Relaxed structures from a DFT study of SiH2I adsorbed on Si-terminated PtSi(011) (axes b < a < c) precovered with 15.8 Si per nm²

They can include metastable forms and reference structures, such as a clean host or a free molecule. Learned potentials proposed many of the starting structures, and made any amorphous part.

A slab (H2IPt48Si74), relaxed in rev-vdW-DF2 with the first 48 atoms held:
125
Lattice="13.2958 0 0 -5.9615 11.8844 0 0 0 27.5" pbc="T T F"
Si 6.135 1.099 6
Si 12.101 1.52 6
Si 1.321 4.07 6
Si 7.286 4.491 6
Si -3.494 7.041 6
Si 2.472 7.462 6
Si 4.988 10.012 6
Si -2.342 10.433 6
Pt 3.877 0.831 6.859
Pt 8.06 2.352 6.859
Pt -0.938 3.802 6.859
Pt 3.245 5.323 6.859
Pt 7.544 6.773 6.859
Pt -1.569 8.294 6.859
Pt 2.729 9.744 6.859
Pt 6.912 11.265 6.859
Pt 10.164 0.376 7.21
Pt 1.167 1.826 7.21
Pt 5.35 3.347 7.21
Pt 9.648 4.797 7.21
Pt 0.535 6.318 7.21
Pt 4.834 7.768 7.21
Pt -4.279 9.289 7.21
Pt 0.019 10.739 7.21
Si 7.906 0.108 8.069
Si 10.422 2.658 8.069
Si 3.091 3.079 8.069
Si 5.607 5.629 8.069
Si -1.723 6.051 8.069
Si 0.793 8.601 8.069
Si 6.758 9.022 8.069
Si -4.021 11.572 8.069
Si 4.608 0.151 9.099
Si 7.124 2.701 9.099
Si -0.206 3.122 9.099
Si 2.31 5.672 9.099
Si 8.275 6.093 9.099
Si -2.505 8.643 9.099
Si 3.461 9.065 9.099
Si 5.977 11.615 9.099
Pt 0.567 0.984 9.958
Pt 4.866 2.433 9.958
Pt 9.049 3.955 9.958
Pt 0.051 5.405 9.958
Pt 4.234 6.926 9.958
Pt 8.533 8.376 9.958
Pt -0.58 9.897 9.958
Pt 3.719 11.347 9.958
Pt 6.957 0.449 10.281
Pt 11.153 1.954 10.279
Pt 2.112 3.395 10.289
Pt 6.353 4.934 10.295
Pt -2.691 6.371 10.299
Pt 1.517 7.898 10.309
Pt 5.823 9.384 10.316
Pt -3.314 10.864 10.302
Si 2.905 1.281 11.102
Si 8.892 1.694 11.125
Si -1.914 4.247 11.111
Si 4.083 4.639 11.063
Si -0.754 7.642 11.125
Si 1.765 10.203 11.12
Si 6.569 7.226 11.152
Si 7.73 10.623 11.226
Si -0.385 1.244 12.218
Si 0.742 4.652 12.209
Si 3.293 7.177 12.238
Si 9.254 7.593 12.194
Si -1.568 10.234 12.19
Si 4.402 10.511 12.221
Si 5.604 1.817 12.292
Si 8.037 4.254 12.273
Pt 10.607 0.905 12.968
Pt 0.953 6.898 13.042
Pt 5.284 8.403 13.033
Pt -3.922 9.855 13.043
Pt 0.418 11.508 13.034
Pt 1.539 2.542 13.083
Pt 10.076 5.498 13.126
Pt 3.578 0.467 13.255
Pt -1.182 3.421 13.289
Pt 3.151 4.906 13.26
Pt -1.727 8.022 13.327
Pt 2.489 9.319 13.301
Pt 8.024 2.012 13.366
Pt 7.344 6.378 13.358
Pt 6.726 10.94 13.584
Pt 5.964 3.829 13.834
Si 0.188 9.309 14.124
Si 3.809 2.738 14.21
Si 9.898 3.255 14.232
Si -0.961 5.772 14.171
Si 4.982 6.208 14.165
Si 7.535 8.691 14.218
Si 2.724 11.628 14.181
Si 1.313 0.421 14.37
Si 11.22 0.23 15.407
Si -0.348 11.857 15.351
Si 1.167 6.47 15.531
Si -3.369 9.409 15.495
Si 1.033 2.697 15.612
Si 11.978 2.453 15.672
Si 10.166 5.519 15.688
Si 2.18 8.67 15.7
Si -2.679 11.615 15.739
Si 2.678 4.724 15.813
Si 8.055 6.554 15.801
Si 6.063 2.411 15.908
Si 8.363 1.888 16.015
Si -1.429 8.239 15.955
Si 6.144 9.942 15.968
Si 6.384 4.932 16.11
Si 4.47 6.274 16.456
Si 3.163 11.578 16.501
Si 3.714 2.679 16.631
Si 0.268 9.828 16.57
Si -0.961 6.037 16.712
Si 10.067 3.401 16.752
Si 4.298 8.639 16.767
Si 8.058 8.732 16.76
Si 2.011 1.114 17.204
Si 3.992 8.829 19.088
I 2.141 7.2 19.49
H 3.538 10.143 19.625
H 5.168 8.345 19.874

A slab (H2IPt48Si74), relaxed in rev-vdW-DF2 with the first 48 atoms held:
125
Lattice="13.2958 0 0 -5.9615 11.8844 0 0 0 27.5" pbc="T T F"
Si 6.135 1.099 6
Si 12.101 1.52 6
Si 1.321 4.07 6
Si 7.286 4.491 6
Si -3.494 7.041 6
Si 2.472 7.462 6
Si 4.988 10.012 6
Si -2.342 10.433 6
Pt 3.877 0.831 6.859
Pt 8.06 2.352 6.859
Pt -0.938 3.802 6.859
Pt 3.245 5.323 6.859
Pt 7.544 6.773 6.859
Pt -1.569 8.294 6.859
Pt 2.729 9.744 6.859
Pt 6.912 11.265 6.859
Pt 10.164 0.376 7.21
Pt 1.167 1.826 7.21
Pt 5.35 3.347 7.21
Pt 9.648 4.797 7.21
Pt 0.535 6.318 7.21
Pt 4.834 7.768 7.21
Pt -4.279 9.289 7.21
Pt 0.019 10.739 7.21
Si 7.906 0.108 8.069
Si 10.422 2.658 8.069
Si 3.091 3.079 8.069
Si 5.607 5.629 8.069
Si -1.723 6.051 8.069
Si 0.793 8.601 8.069
Si 6.758 9.022 8.069
Si -4.021 11.572 8.069
Si 4.608 0.151 9.099
Si 7.124 2.701 9.099
Si -0.206 3.122 9.099
Si 2.31 5.672 9.099
Si 8.275 6.093 9.099
Si -2.505 8.643 9.099
Si 3.461 9.065 9.099
Si 5.977 11.615 9.099
Pt 0.567 0.984 9.958
Pt 4.866 2.433 9.958
Pt 9.049 3.955 9.958
Pt 0.051 5.405 9.958
Pt 4.234 6.926 9.958
Pt 8.533 8.376 9.958
Pt -0.58 9.897 9.958
Pt 3.719 11.347 9.958
Pt 6.963 0.462 10.32
Pt 11.153 1.96 10.279
Pt 2.135 3.425 10.324
Pt 6.338 4.93 10.257
Pt 1.512 7.908 10.281
Pt -3.294 10.872 10.26
Pt -2.666 6.386 10.358
Pt 5.815 9.367 10.362
Si 2.895 1.289 11.067
Si -1.901 4.248 11.129
Si 6.587 7.214 11.094
Si 1.754 10.205 11.102
Si 8.891 1.711 11.198
Si 4.075 4.671 11.188
Si -0.755 7.661 11.218
Si 7.746 10.611 11.22
Si 5.566 1.658 12.197
Si 0.746 4.585 12.195
Si 3.279 7.198 12.208
Si 9.288 7.55 12.222
Si -1.489 10.197 12.218
Si 4.397 10.529 12.206
Si -0.334 1.211 12.269
Si 8.156 4.252 12.267
Pt 10.589 0.911 12.932
Pt 5.734 3.917 12.937
Pt 0.912 6.851 12.924
Pt -3.864 9.845 12.937
Pt 0.483 11.507 13.104
Pt 3.598 0.411 13.184
Pt 1.606 2.567 13.172
Pt 5.224 8.451 13.178
Pt 2.457 9.311 13.241
Pt -1.159 3.366 13.294
Pt 10.112 5.554 13.301
Pt 7.27 6.326 13.262
Pt 7.947 2.118 13.498
Pt 3.088 5.062 13.482
Pt -1.624 8.116 13.563
Pt 6.758 10.873 13.586
Si 3.869 2.728 14.045
Si 7.624 8.596 14.082
Si -0.888 5.735 14.168
Si 2.734 11.675 14.173
Si 1.394 0.24 14.273
Si 9.942 3.241 14.31
Si 5.036 6.226 14.271
Si 0.282 9.384 14.365
Si 11.274 0.245 15.34
Si 1.561 6.175 15.364
Si -2.947 9.376 15.435
Si 6.598 3.105 15.516
Si -1.108 2.392 15.644
Si 7.065 5.427 15.615
Si -2.242 11.607 15.635
Si 1.244 2.134 15.695
Si 2.308 8.442 15.65
Si 4.672 8.438 15.68
Si 0.153 11.688 15.659
Si 10.399 5.459 15.819
Si 3.391 4.906 16.122
Si 6.324 10.106 16.1
Si 8.456 1.862 16.181
Si -1.146 8.056 16.191
Si 4.343 2.73 16.312
Si 8.296 8.745 16.342
Si 3.21 11.498 16.474
Si -0.555 5.772 16.636
Si 5.149 6.371 16.743
Si 10.308 3.296 16.804
Si 0.598 9.59 16.814
Si 8.644 6.528 16.96
Si 2.832 1.186 17.312
Si 8.444 5.93 19.215
H 7.806 4.59 19.379
H 9.739 5.967 19.955
I 6.939 7.627 20.218

A slab (H2IPt48Si74), relaxed in rev-vdW-DF2 with the first 48 atoms held:
125
Lattice="13.2958 0 0 -5.9615 11.8844 0 0 0 27.5" pbc="T T F"
Si 6.135 1.099 6
Si 12.101 1.52 6
Si 1.321 4.07 6
Si 7.286 4.491 6
Si -3.494 7.041 6
Si 2.472 7.462 6
Si 4.988 10.012 6
Si -2.342 10.433 6
Pt 3.877 0.831 6.859
Pt 8.06 2.352 6.859
Pt -0.938 3.802 6.859
Pt 3.245 5.323 6.859
Pt 7.544 6.773 6.859
Pt -1.569 8.294 6.859
Pt 2.729 9.744 6.859
Pt 6.912 11.265 6.859
Pt 10.164 0.376 7.21
Pt 1.167 1.826 7.21
Pt 5.35 3.347 7.21
Pt 9.648 4.797 7.21
Pt 0.535 6.318 7.21
Pt 4.834 7.768 7.21
Pt -4.279 9.289 7.21
Pt 0.019 10.739 7.21
Si 7.906 0.108 8.069
Si 10.422 2.658 8.069
Si 3.091 3.079 8.069
Si 5.607 5.629 8.069
Si -1.723 6.051 8.069
Si 0.793 8.601 8.069
Si 6.758 9.022 8.069
Si -4.021 11.572 8.069
Si 4.608 0.151 9.099
Si 7.124 2.701 9.099
Si -0.206 3.122 9.099
Si 2.31 5.672 9.099
Si 8.275 6.093 9.099
Si -2.505 8.643 9.099
Si 3.461 9.065 9.099
Si 5.977 11.615 9.099
Pt 0.567 0.984 9.958
Pt 4.866 2.433 9.958
Pt 9.049 3.955 9.958
Pt 0.051 5.405 9.958
Pt 4.234 6.926 9.958
Pt 8.533 8.376 9.958
Pt -0.58 9.897 9.958
Pt 3.719 11.347 9.958
Pt 6.956 0.449 10.28
Pt 11.147 1.954 10.297
Pt 2.112 3.393 10.28
Pt 6.351 4.932 10.294
Pt -2.691 6.365 10.291
Pt 1.521 7.899 10.303
Pt 5.813 9.366 10.347
Pt -3.306 10.864 10.297
Si 2.907 1.281 11.113
Si 8.886 1.694 11.128
Si -1.913 4.245 11.123
Si 4.075 4.643 11.058
Si 6.562 7.222 11.141
Si -0.746 7.636 11.11
Si 1.759 10.203 11.122
Si 7.741 10.617 11.183
Si -0.379 1.279 12.202
Si 0.744 4.663 12.207
Si 9.266 7.584 12.182
Si -1.556 10.236 12.185
Si 4.38 10.529 12.208
Si 5.605 1.826 12.293
Si 8.043 4.242 12.273
Si 3.325 7.216 12.269
Pt 10.616 0.895 12.999
Pt 0.961 6.896 13.046
Pt -3.877 9.85 13.044
Pt 0.414 11.515 13.033
Pt 1.555 2.565 13.066
Pt 10.076 5.49 13.115
Pt 5.298 8.521 13.219
Pt 3.579 0.469 13.273
Pt -1.174 3.417 13.306
Pt 3.155 4.928 13.258
Pt 7.318 6.368 13.321
Pt -1.711 8.003 13.309
Pt 2.469 9.328 13.311
Pt 8.021 2.009 13.369
Pt 6.805 10.987 13.457
Pt 5.96 3.83 13.851
Si 7.609 8.661 14.136
Si 0.16 9.321 14.121
Si 3.806 2.752 14.207
Si 9.894 3.249 14.235
Si -0.971 5.769 14.174
Si 4.986 6.218 14.183
Si 2.707 11.632 14.208
Si 1.309 0.445 14.355
Si -0.402 11.86 15.34
Si 11.157 0.158 15.391
Si 1.099 6.448 15.55
Si -3.47 9.442 15.541
Si 0.987 2.68 15.591
Si 5.87 9.704 15.597
Si 11.939 2.386 15.676
Si 10.133 5.496 15.683
Si 2.073 8.652 15.713
Si 2.637 4.723 15.795
Si 8.017 6.539 15.793
Si -2.734 11.632 15.764
Si 6.025 2.41 15.917
Si -1.53 8.236 15.912
Si 8.325 1.877 16.017
Si 6.351 4.918 16.138
Si 4.424 6.234 16.475
Si 3.109 11.572 16.534
Si 3.678 2.688 16.629
Si 0.162 9.822 16.563
Si -1.03 6.068 16.733
Si 7.859 8.751 16.665
Si 10.041 3.375 16.751
Si 4.159 8.575 16.821
Si 1.977 1.149 17.222
Si 3.913 8.821 19.14
I 2.092 7.175 19.584
H 3.448 10.143 19.648
H 5.112 8.372 19.91

A slab (H2IPt48Si74), relaxed in rev-vdW-DF2 with the first 48 atoms held:
125
Lattice="13.2958 0 0 -5.9615 11.8844 0 0 0 27.5" pbc="T T F"
Si 6.135 1.099 6
Si 12.101 1.52 6
Si 1.321 4.07 6
Si 7.286 4.491 6
Si -3.494 7.041 6
Si 2.472 7.462 6
Si 4.988 10.012 6
Si -2.342 10.433 6
Pt 3.877 0.831 6.859
Pt 8.06 2.352 6.859
Pt -0.938 3.802 6.859
Pt 3.245 5.323 6.859
Pt 7.544 6.773 6.859
Pt -1.569 8.294 6.859
Pt 2.729 9.744 6.859
Pt 6.912 11.265 6.859
Pt 10.164 0.376 7.21
Pt 1.167 1.826 7.21
Pt 5.35 3.347 7.21
Pt 9.648 4.797 7.21
Pt 0.535 6.318 7.21
Pt 4.834 7.768 7.21
Pt -4.279 9.289 7.21
Pt 0.019 10.739 7.21
Si 7.906 0.108 8.069
Si 10.422 2.658 8.069
Si 3.091 3.079 8.069
Si 5.607 5.629 8.069
Si -1.723 6.051 8.069
Si 0.793 8.601 8.069
Si 6.758 9.022 8.069
Si -4.021 11.572 8.069
Si 4.608 0.151 9.099
Si 7.124 2.701 9.099
Si -0.206 3.122 9.099
Si 2.31 5.672 9.099
Si 8.275 6.093 9.099
Si -2.505 8.643 9.099
Si 3.461 9.065 9.099
Si 5.977 11.615 9.099
Pt 0.567 0.984 9.958
Pt 4.866 2.433 9.958
Pt 9.049 3.955 9.958
Pt 0.051 5.405 9.958
Pt 4.234 6.926 9.958
Pt 8.533 8.376 9.958
Pt -0.58 9.897 9.958
Pt 3.719 11.347 9.958
Pt 6.95 0.439 10.313
Pt 11.154 1.96 10.287
Pt 2.103 3.394 10.271
Pt 6.342 4.928 10.319
Pt -2.7 6.366 10.273
Pt 1.549 7.885 10.296
Pt -3.316 10.866 10.308
Pt 5.811 9.351 10.356
Si -0.714 7.607 10.969
Si 2.905 1.288 11.123
Si 8.889 1.698 11.123
Si -1.918 4.252 11.131
Si 4.067 4.643 11.069
Si 1.758 10.199 11.131
Si 6.569 7.21 11.171
Si 7.73 10.621 11.176
Si -0.356 1.295 12.234
Si 0.777 4.669 12.229
Si 3.282 7.235 12.217
Si 9.195 7.654 12.201
Si -1.534 10.245 12.19
Si 4.369 10.591 12.228
Si 5.609 1.792 12.269
Si 8.051 4.303 12.256
Pt 10.617 0.986 13.009
Pt -1.779 7.88 13.009
Pt 1.581 2.598 13.129
Pt 10.027 5.489 13.116
Pt 1.001 6.938 13.089
Pt -3.811 9.947 13.114
Pt 5.165 8.47 13.178
Pt 0.392 11.508 13.172
Pt 3.626 0.524 13.292
Pt 7.99 2.026 13.346
Pt -1.149 3.469 13.329
Pt 3.177 4.995 13.283
Pt 7.329 6.509 13.421
Pt 2.418 9.418 13.353
Pt 6.708 10.934 13.44
Pt 5.953 3.887 13.601
Si 0.065 9.141 13.993
Si -0.941 5.805 14.15
Si 1.345 0.298 14.205
Si 3.805 2.799 14.185
Si 9.889 3.288 14.2
Si 7.644 8.797 14.23
Si 2.707 11.711 14.229
Si 4.973 6.24 14.257
Si 5.664 0.244 15.433
Si 11.221 0.361 15.416
Si 1.14 6.592 15.638
Si 4.477 8.542 15.63
Si -3.244 9.707 15.556
Si 1.097 2.137 15.679
Si -1.21 2.547 15.667
Si 10.378 5.696 15.743
Si 6.146 2.675 15.832
Si 2.976 5.134 15.836
Si 8.272 6.755 15.809
Si 2.127 8.8 15.81
Si 3.353 0.039 15.918
Si 6.567 5.154 15.87
Si 6.22 10.118 15.939
Si 8.442 2.118 16.039
Si -1.096 8.812 16.079
Si 3.829 3.019 16.543
Si 3.18 11.782 16.549
Si 4.749 6.464 16.731
Si 10.215 3.557 16.75
Si -0.937 6.555 16.821
Si 8.154 8.921 16.783
Si 0.627 10.364 16.818
Si 2.414 1.469 17.565
Si 0.941 10.411 19.144
I 2.48 8.49 19.529
H 1.59 11.627 19.715
H -0.314 10.112 19.899

A slab (H2IPt48Si74), relaxed in rev-vdW-DF2 with the first 48 atoms held:
125
Lattice="13.2958 0 0 -5.9615 11.8844 0 0 0 27.5" pbc="T T F"
Si 6.135 1.099 6
Si 12.101 1.52 6
Si 1.321 4.07 6
Si 7.286 4.491 6
Si -3.494 7.041 6
Si 2.472 7.462 6
Si 4.988 10.012 6
Si -2.342 10.433 6
Pt 3.877 0.831 6.859
Pt 8.06 2.352 6.859
Pt -0.938 3.802 6.859
Pt 3.245 5.323 6.859
Pt 7.544 6.773 6.859
Pt -1.569 8.294 6.859
Pt 2.729 9.744 6.859
Pt 6.912 11.265 6.859
Pt 10.164 0.376 7.21
Pt 1.167 1.826 7.21
Pt 5.35 3.347 7.21
Pt 9.648 4.797 7.21
Pt 0.535 6.318 7.21
Pt 4.834 7.768 7.21
Pt -4.279 9.289 7.21
Pt 0.019 10.739 7.21
Si 7.906 0.108 8.069
Si 10.422 2.658 8.069
Si 3.091 3.079 8.069
Si 5.607 5.629 8.069
Si -1.723 6.051 8.069
Si 0.793 8.601 8.069
Si 6.758 9.022 8.069
Si -4.021 11.572 8.069
Si 4.608 0.151 9.099
Si 7.124 2.701 9.099
Si -0.206 3.122 9.099
Si 2.31 5.672 9.099
Si 8.275 6.093 9.099
Si -2.505 8.643 9.099
Si 3.461 9.065 9.099
Si 5.977 11.615 9.099
Pt 0.567 0.984 9.958
Pt 4.866 2.433 9.958
Pt 9.049 3.955 9.958
Pt 0.051 5.405 9.958
Pt 4.234 6.926 9.958
Pt 8.533 8.376 9.958
Pt -0.58 9.897 9.958
Pt 3.719 11.347 9.958
Pt 6.953 0.44 10.277
Pt 11.145 1.965 10.344
Pt 2.11 3.39 10.283
Pt 6.34 4.92 10.313
Pt -2.692 6.365 10.285
Pt 1.514 7.918 10.335
Pt 5.808 9.343 10.279
Pt -3.29 10.867 10.317
Si 8.88 1.697 11.127
Si -1.908 4.262 11.149
Si 4.064 4.65 11.07
Si 6.602 7.199 11.149
Si -0.752 7.645 11.106
Si 7.741 10.609 11.077
Si 2.898 1.292 11.165
Si 1.774 10.208 11.196
Si -0.4 1.295 12.205
Si 0.746 4.705 12.228
Si 3.238 7.219 12.173
Si 9.291 7.643 12.204
Si -1.542 10.274 12.196
Si 4.378 10.609 12.221
Si 5.557 1.798 12.261
Si 8.046 4.302 12.25
Pt 5.233 8.396 12.959
Pt 0.407 11.524 13.024
Pt 10.637 0.949 13.141
Pt 1.534 2.624 13.123
Pt 10.067 5.538 13.116
Pt 1.007 6.941 13.139
Pt -3.811 9.911 13.11
Pt 3.159 4.998 13.283
Pt -1.659 8.038 13.305
Pt 6.726 10.862 13.261
Pt 3.56 0.546 13.397
Pt 8.007 2.035 13.352
Pt -1.183 3.477 13.367
Pt 7.355 6.446 13.41
Pt 2.547 9.386 13.458
Pt 5.905 3.839 13.588
Si 1.224 0.281 14.177
Si 9.848 3.318 14.228
Si -0.962 5.809 14.197
Si 4.977 6.252 14.166
Si 7.603 8.763 14.17
Si 0.205 9.352 14.207
Si 3.731 2.833 14.282
Si 2.673 11.72 14.296
Si 5.579 0.157 15.301
Si 4.249 8.618 15.329
Si 0.78 2.213 15.468
Si 10.896 0.345 15.64
Si -3.564 9.618 15.646
Si 11.802 2.497 15.748
Si 10.152 5.675 15.659
Si 1.037 6.513 15.664
Si 6.026 10.143 15.66
Si 6.084 2.631 15.753
Si 2.946 5.158 15.813
Si -2.684 11.745 15.835
Si 6.45 5.185 15.873
Si 8.091 6.826 15.865
Si -1.588 8.399 15.868
Si 1.941 8.743 16.003
Si 8.317 2.063 16.062
Si 4.637 6.627 16.61
Si 0.028 10.047 16.638
Si 3.936 3.173 16.669
Si 2.851 11.725 16.682
Si 9.982 3.603 16.807
Si -1.087 6.285 16.824
Si 7.788 8.984 16.859
Si 2.358 1.577 17.107
I 12.436 0.496 19.12
Si 1.555 1.05 19.246
H -3.705 11.753 19.829
H 1.685 2.22 20.162
